{"compound": "cesium lead iodide dibromide", "space_group": "Pmn2₁, No. 31", "method": "PBEsol", "energy of mixing from CsPbBr3 and CsPbI3 in the Pnma structure [meV/atom]": 9.761}